{"formula": "MgZnO2", "sg": "P3m1", "case": "N substituting for O (next to 3 Mg and 1 Zn), 1 in 18", "xc": "LDA", "net spin magnetic moment per cell [Bohr magnetons]": 1, "maximum local spin moment [Bohr magnetons]": 0.662}
{"formula": "hexagonal GaCu3(0001) slab", "sg": "P63/mmc, #194", "case": "8.5 Å thick layer", "xc": "PBE", "mean nearest-neighbor separation [Å]": 2.609, "film thickness (nucleus to nucleus) [Å]": 6.826, "closest atom–atom distance [Å]": 2.605}
{"formula": "rhombohedral Cd2SSe", "sg": "R-3m, #166", "case": "neutral antisite selenium on the sulfur sublattice (SeS), 28-atom host supercell, chemical potentials taken from the elemental phases", "xc": "MACE-MPA-0 (machine-learned potential)", "defect formation energy [eV]": 0.0}
{"formula": "orthorhombic InSc3N4", "sg": "Pmmm, #47", "xc": "PBEsol", "calculated largest eigenvalue gap in the neighborhood of the Fermi level [eV]": 0.561, "calculated energy of the lowest unoccupied state relative to the highest occupied state [eV]": 0.561}